Calculated properties

removal of one hydrogen atom from an isolated SiH2(AsH3) molecule to leave SiH(AsH3) | B2GP-PLYP-D3(BJ)//ωB97X-D3(BJ) (remark: not checked against measurements) | bond dissociation energy at 0 K: 3.14 eV
alpha-quartz SiO2 in P3221, C on O's site next to interstitial K, charge -1, C1 symmetry, local vibrational mode: the only one, in a phonon gap | HSE06 at r²SCAN's lattice (remark: its lab check passed, but had no case like this) | harm. freq.: 1041 cm-1
amorphous In-Ga-Zn-O (In:Ga:Zn = 3:1:2), In atom (with a share of the trapped electrons; neighbours O at 2.00, 2.25 and 2.39 Å; nearest metal In at 2.85 Å; 1.54 Å from the defect) at an O vacancy (charge 0; the missing O was bonded to 2 In, 1 Ga and 1 Zn; nearest metals In at 1.5 Å, In at 1.7 Å, Ga at 2.3 Å, Zn at 2.9 Å and Ga at 3.4 Å) | LAK on r²SCAN geometries (remark: such values missed their lab check, which had only other elements; a learned potential made the glass; includes a lasting rearrangement of the glass) | ¹¹⁵In nuclear quadrupole coupling constant (C_Q): -571 MHz | quadrupolar asymmetry: 0.49
third intermediate in the aqueous cleavage of the Si-N bond of Si(NH2)2F-NHSiH3 (a cluster model of silicon nitride) by acid hydrolysis with H3O⁺, 3 further explicit waters, etchant at 1 mol/L, associative path; at this point: adduct | ωB97M-V/SMD//B3LYP-D4 | Wiberg bond index (WBI) for the Si-N bond to the departing group: 0.76 | IAO net charge q(Si) of the central atom: 1.85 e | intrinsic atomic orbital (IAO) charge of the departing nitrogen: -1.19 e | Si-O WBO (newly formed bond): 0.78
(201) twin boundary in monoclinic HfO2 | hybrid DFT (HSE06) (remark: not checked against measurements; the cut leaves faces that lie above the crystal's plain ones) | W_sep: 2.47 J m⁻²
O interstitial in an Pt(111)/amorphous Al2O3/Pt(111) stack, within the electrode, d = 3.9 Å from interface 1, 9.9×10¹³ cm^-2 | LAK (remark: one site in one model; includes a wider rearrangement of the stack; another form of the defect shifts it differently; run without spin; only its sign was checked against measurements) | electron barrier shift (positive for an increase in effective work function): 0.12 eV
reaction Ti(cyclo[CCHCHCHCH])* → Ti* + cyclo[CCHCHCHCH]* on Si-terminated C54-TiSi2(111) | r²SCAN+rVV10//rev-vdW-DF2 (remark: the same calculation in rev-vdW-DF2 missed its lab check) | activation energy (Ea) relative to the adsorbed reactant state: 2.42 eV
neutral C atom interacting with a neutral Sc atom in vacuum, lowest electronic state found, relative to the separated-atom limit | scalar-relativistic CCSD(T) (remark: not checked against measurements) | two-body interaction energy at 0.8 Å separation: 62.31 eV | two-body interaction energy at 0.9 Å separation: 35.14 eV | two-body interaction energy at 1 Å separation: 19.67 eV | two-body interaction energy at 1.1 Å separation: 10.64 eV | two-body interaction energy at 1.2 Å separation: 5.359 eV | two-body interaction energy at 1.3 Å separation: 2.111 eV
C at the Σ5(001) twist GB in fcc Cu, 1.56 solute atoms/nm² | RPBE (remark: the same calculation in r2SCAN missed its lab check) | E_seg at the most stable site (reference: most stable site in bulk Cu, negative = bound): -0.60 eV
gaseous TaHF3, name: trifluorohydridotantalum | binary-encounter-Bethe (BEB) theory on Hartree-Fock orbitals with an ωB97M-V threshold (remark: not checked against measurements; Hartree-Fock's electronic state may differ from DFT's) | electron collisional ionisation rate coefficient in a Maxwellian plasma with kT_e = 2 eV: 1.4e-16 m³/s | electron collisional ionisation rate coefficient in a Maxwellian plasma with kT_e = 3 eV: 9.4e-16 m³/s | electron collisional ionisation rate coefficient in a Maxwellian plasma with kT_e = 5 eV: 6.1e-15 m³/s | electron collisional ionisation rate coefficient in a Maxwellian plasma with kT_e = 10 eV: 3.6e-14 m³/s
CF adsorbed on bare Ge(100), with buckled dimers (p(2×2)), coverage 0.78 per nm², intact | RPBE-D3//r²SCAN+rVV10 (remark: the same calculation in r2SCAN+rVV10 missed its lab check; at best metastable, as a reacted form is lower in r2SCAN+rVV10) | adsorption energy, defined as E(adsorbate/surface) − E(surface) − E(free adsorbate): -2.27 eV
neutral complex [MgCl(OH)(H2O)4] in water, octahedral, S = 0 | B3LYP-D4/C-PCM with no outer waters | bond length r(O-H) at the H bearing the most positive charge: 0.970 Å | ZPE: 286.6 kJ/mol | co-ordination number of the magnesium centre: 6
bilayer of PtSSe (S-Pt-Se from the bottom) on H-MoTe2 in AbA CaB stacking, stacking notation starts at the bottom, capitals mark anions, common in-plane lattice imposed on the layers | optB86b-vdW (remark: not checked against measurements) | electrostatic potential difference (vacuum above minus vacuum below): 363.3 mV | ω_shear (rigid layers): 16.3 cm-1 | rigid-layer compressional mode frequency: 26.7 cm-1
Si3N4(0001) (β phase, NH2: 6.0 nm⁻², NH: 6.0 nm⁻²), Hf atom (in F5H5HfN3W; bonded to 3 N and F, and to 3 N of the surface) of the adsorbed product of the step Hf-N-H* + WF6 → Hf-N-WF5* + HF (earlier: HfCl4 binds at N-H and loses Cl as HCl, then NH3 replaces the grafted group's Cl with NH2, releasing HCl (three times)), θ = 0.67 nm⁻² | r²SCAN ΔSCF on r²SCAN+rVV10 geometries (remark: not checked against measurements; the product may have lower forms; less sure for a transition metal in a compound) | ΔEB(Hf 4f7/2) relative to Hf bound to 4 Cl in HfCl4(g): -4.40 eV | Hf 4f7/2 BE shift, initial-state part (reference: Hf bonded to 4 Cl in gas-phase HfCl4): -3.17 eV | final-state relaxation contribution to the Hf 4f7/2 chemical shift from hafnium bonded to 4 chlorine atoms in the free HfCl4 molecule: -1.23 eV
zinc blende AlAs, Zn-for-Al substitution (Zn_Al) | r²SCAN with HSE06 band edges (remark: a further charge may be stable; this method missed its lab check) | maximum stable charge state, q_max: 0.00 e | lowest stable charge state q: -1 e
aqueous conversion of [MoO3(C2H3O2)]⁻ (tetrahedral, singlet, ligand bound by 1 carboxyl O) to [MoO3(C2H3O2)(H2O)]⁻ (octahedral, singlet, ligand bound by 2 carboxyl O), balanced by liquid water; ligand, in any protonation state: acetate | LC-ωPBE-D3(BJ)/SMD//B3LYP-D4 with no outer waters (remark: not checked against measurements) | standard free energy change ΔG° at 25 °C: 13.1 kJ/mol